Computed values

the gas-phase dissociation IrClBr3 → IrClBr2 + Br
functional: ωB97M-V//ωB97X-D3(BJ)
remark: not checked against measurements; a ground state's spin is unsure
bond dissociation energy (BDE) at 0 K: 1.63 eV

β-Ga2O3 in C2/m, interstitial Ga, net spin 0 μB at charge +3 and 1 μB at charge +2
functional: HSE
remark: one charge is never the lowest (negative U); the host also self-traps holes; such energies were too low in their lab check
vertical emission energy for radiative capture of a hole by the defect in charge state +2: 2.07 eV

InGaZnO₄ in the amorphous phase, Zn atom (bonded to 5 O; to 4 O without the defect; 3.76 Å from the defect) at interstitial H (charge +1; as a hydroxyl; nearest metals Zn at 2.3 Å, In at 2.5 Å, In at 2.6 Å, Ga at 2.8 Å and Zn at 3.0 Å)
functional: r²SCAN
remark: not checked against measurements; a learned potential made the glass; without the cell's charged background, about 0.2 eV higher per unit of positive charge; with the core hole its sign may differ
Zn 1s binding energy shift in the initial-state approximation, relative to the Zn mean in the pristine film: 0.14 eV
initial-state Zn 1s core-level shift (CLS) from the same atom's binding energy in the pristine structure: 0.21 eV

the gas-phase reaction Cu(nacnac)(PF3) → Cu(nacnac) + PF3, nacnac: N,N'-dimethyl-2,4-pentanediiminato
functional: a collision-limit estimate on ωB97M(2)//PBE0-D3(BJ)
remark: not checked against measurements
maximum possible log10 k∞ at 200 °C, k∞ in s⁻¹: 2.9
maximum possible log10 k∞ at 300 °C, k∞ in s⁻¹: 5.6
maximum possible log10 k∞ at 400 °C, k∞ in s⁻¹: 7.4

bare rutile TiO2(110), ordered monolayer of the phosphonic acid C12H27O3P (R-PO(OH)2 → RPO3H* + H*, R = dodecyl, H* on a surface anion), 3.49 molecules per nm², 2 per cell
functional: rev-vdW-DF2
remark: not checked against measurements; sensitive to the slab's thickness; protons moved, so the layer isn't quite the equation's product
per-molecule reaction energy ΔEr (from the uncoated surface and gaseous reactant, ΔEr < 0 favorable): -3.28 eV
grafting energy per unit area from the vapour onto the ungrafted surface (negative = favourable): -11.4 eV/nm²

W(C₂H₄)(ads) → W(ads) + C₂H₄(ads) on W(110)
functional: harmonic transition-state theory on rev-vdW-DF2
remark: this method missed its lab check on barriers
log10 of the forward rate constant in s⁻¹ at 200 °C: 8.7
log10 of the forward rate constant in s⁻¹ at 300 °C: 9.5
log10 of the forward rate constant in s⁻¹ at 400 °C: 10.0
base-10 logarithm of the per-site reverse rate constant in s⁻¹ at 300 °C and unit coverages: 8.1

tetragonal SrTiO₃ in I4/mcm, vacancy–hydrogen defect pair (v_Sr–Hᵢ), charge 0, spin 1/2, about C1 symmetry, nucleus: O with 2 Ti at 1.90 to 2.06 Å and 2 Sr at 2.56 to 2.72 Å, 2.66 Å from the atom with the most spin
functional: r2SCAN on HSE06 geometries
remark: this charge is never the stable one; some of the distortion may be the host's own; in a test radical the isotropic part was over 25% off the all-electron value
¹⁷O isotropic hyperfine coupling constant: -13.2 MHz
¹⁷O dipolar hyperfine coupling T (A∥ = a_iso + 2T): -13.7 MHz

adsorbed H atom (H_ad) on free-standing monolayer 1T-PtSe₂
functional: rev-vdW-DF2
remark: not checked against measurements
binding energy of the free neutral atom to the sheet (positive if bound): 1.50 eV

hydroxylated rutile SnO₂(110) with 4.7 terminal OH and 4.7 bridging OH per nm², reaction O-H* + GaMe3 → O-GaMe2* + CH4 (first ligand exchange), 1.29 nm² slab cell
functional: r2SCAN+rVV10
remark: not checked against measurements; sensitive to the slab's thickness
energy of adsorption before reaction, with negative values for bound states: -0.87 eV
reaction energy ΔE, separated reactants → separated products: -2.10 eV
ΔE_rxn from the separated reactants to the adsorbed products, prior to desorption: -2.29 eV
desorption energy of the gaseous product: 0.20 eV

4H-SiC (P63mc) with Ga on 2.78% of the C sites (1.3×10²¹ cm⁻³), periodic array of neutral dopants, site beside 4 Si (hexagonal), at the undoped r2SCAN lattice, site symmetry 3m, no spin-orbit coupling
functional: TASK on r2SCAN geometries
remark: not checked against measurements; another form is close in energy, and other methods may prefer it; the valence band edge is ill-defined
theoretical mean energy of the second-lowest minority-spin impurity band in the gap (above the valence band edge): 1.04 eV
theoretical bottom of the second-lowest minority-spin impurity band in the gap (above the valence band edge): 0.76 eV
theoretical top of the second-lowest minority-spin impurity band in the gap (above the valence band edge): 1.79 eV
filling of the second-lowest minority-spin impurity band in the gap: 81 %
share on Ga of the second-lowest minority-spin impurity band in the gap: 32 %
share of the second-lowest minority-spin intragap impurity band carried by the host atoms adjacent to the Ga dopant: 26 %

gaseous GeF4(OMe2), name: (dimethyl ether)tetrafluorogermanium
functional: ωB97X-D3(BJ)
widest F–Ge–O angle: 180 deg

water-solvated [Ti(OH)₃(H₂O)₃] complex, doublet state, octahedral geometry
functional: ωB97M-V/SMD//B3LYP-D4 with 12 explicit outer waters
mean net charge of the outer water shell from IAO population analysis: -0.08 e

gas-phase electron-impact dissociative ionization TaO₂Cl + e⁻ → Cl⁺ + TaO₂ + 2e⁻
functional: PBE0-D3(BJ)//ωB97X-D3(BJ)
remark: not checked against measurements
thermochemical threshold at 0 K: 17.48 eV

gaseous MoO(OH), name: hydroxooxomolybdenum
functional: ωB97M-V//ωB97X-D3(BJ)
cation relaxation energy (E_relaxed − E_neutral geometry): -0.14 eV
anion energy change on optimisation from the neutral molecule's geometry: -0.05 eV

Al₃Sc in Pm3̄m, boron interstitial defect (Bᵢ)
functional: r²SCAN
relaxation volume in a 216-site supercell: 12.8 Å³
shortest defect–Al distance: 2.07 angstrom
Bader net charge of the boron atom forming the defect: -3.50 e

α-cristobalite SiO₂ (101) with silanol number αOH = 4.9 nm⁻² (single silanols), O atom (in C6H20GeHfN3O3; bonded to Ge and Hf; accepting an H bond from O) of the adsorbed product of the step Ge-O-H* + Hf(NMe2)4 → Ge-O-Hf(NMe2)3* + HNMe2 (earlier: GeCl4 binds at O-H and loses Cl as HCl, then H2O replaces the grafted group's Cl with OH, releasing HCl (three times)), adsorbate coverage of 0.61 per nm²
functional: PBEsol ΔSCF on r2SCAN+rVV10 geometries
remark: not checked against measurements; the product may have lower forms
O 1s chemical shift referenced to the oxygen atom bonded to 2 H in the free H₂O molecule: -3.52 eV

Mo(CH₂CCH₂)(ads) → Mo(ads) + CH₂CCH₂(ads) on Mo(111)
functional: r2SCAN+rVV10//rev-vdW-DF2
remark: this method puts whole depositions too far uphill
ΔE_rxn (species adsorbed separately): 0.36 eV

gaseous InH2F, name: fluorodihydridoindium
functional: r2SCAN-D4//ωB97X-D3(BJ)
remark: not checked against measurements
vertical IP: 10.93 eV
adiabatic ionisation potential (AIP) for forming the rearranged cation: 8.19 eV
EA_v: 0.44 eV
electron affinity (adiabatic): 0.97 eV
vertical detachment energy of the anion: 1.81 eV

Rh_5 cluster on the clean α-Al₂O₃(0001) surface, most stable structure located, not reacted with the substrate
functional: r2SCAN+rVV10
remark: this method missed its lab check; the flat form isn't level
Eb/n relative to isolated adatoms (positive = attractive): 1.54 eV
E_(N−1) + E1 − EN (adsorbed clusters and isolated adatom): 2.14 eV
energy per atom above the bulk-metal reference: 2.14 eV
Eb/n relative to isolated gas-phase atoms (positive = bound): 3.65 eV
binding energy relative to separate adsorbed clusters of 3 and 2 atoms (positive if bound): 3.15 eV

Si in Fd3̄m, ordered alloy with Se substituting for 1 of 16 Si atoms, Si₁₅Se (F4̄3m), uncharged cell, pure shear stress on (111) along [112̄], other stresses zero
functional: RPBE
shear stress (true) at 21% applied shear strain: 4.72 GPa
shear stress (true) at 24.5% applied shear strain: 5.28 GPa
shear stress (true) at 28% applied shear strain: 5.79 GPa
shear stress (true) at 31.5% applied shear strain: 6.11 GPa
shear stress (true) at 35% applied shear strain: 6.19 GPa
shear stress (true) at 38.5% applied shear strain: 6.17 GPa

wurtzite-structure Al₀.₆₇Sc₀.₃₃N with 8.33% of its cation sites occupied by Ga, fully relaxed, single Al₂₈Sc₁₆Ga₄N₄₈ SQS
functional: r²SCAN
clamped static relative permittivity perpendicular to the c axis: 9.62
static dielectric constant along c at fixed strain: 13.04

SiH₄ adsorbed on GaN(0001) with OH on 3/4 of the top Ga atoms and H₂O on the remaining 1/4, intact molecule, surface coverage 0.95 nm^-2
functional: rev-vdW-DF2//r2SCAN+rVV10
remark: not checked against measurements; the slab has an unscreened polarization field; the surface is metastable, as it has a lower form; at best metastable, as a reacted form is lower in r2SCAN+rVV10
binding energy to the surface (negative if bound): -0.18 eV

the aqueous cleavage of the Ti-O bond of TiF3-OTi(OH)3 (a cluster model of TiO2) by H3PO4, 3 further explicit waters, etchant at 1 mol/L, a path on which the metal first binds the new group
functional: PBE0-D3(BJ)/SMD//B3LYP-D4
remark: this method missed its lab check; the metal has fewer neighbors than in many solids, so may react far more easily than its film; the metal may hold too few waters; ωB97M-V's barriers on metals are below measured ones; forms with a further bridge, which can be much lower, were left out
effective activation Gibbs energy at 25 °C (maximum rise above the lowest preceding minimum, reactants included): 45.1 kJ mol⁻¹
log10 of the pseudo-first-order Eyring rate constant per bond in s⁻¹ at 25 °C and 1 mol/L etchant: 4.9

single interstitial Ba atom in a-InGaZnO₄, q = +2, average of the lowest-energy sites of the cells
functional: r²SCAN
remark: this method missed its lab check; a learned potential made the glass
separation of the barium atom from its closest neighbor: 2.54 angstrom